{"compound": "the gas-phase protolysis ScCp2Cl + HI → ScCp2I + HCl", "method": "ωB97X-D3(BJ)", "Sc–I internuclear separation for the new bond in the first-listed product [angstrom]": 2.72, "Mayer bond order of the first product's new scandium–iodine bond": 0.99, "Hirshfeld partial charge on the Sc atom of the first product [e]": 0.40, "length of the newly formed H–Cl bond in the second product [angstrom]": 1.28, "Mayer's bond order for the new hydrogen-chlorine bond in the second-listed product": 0.99}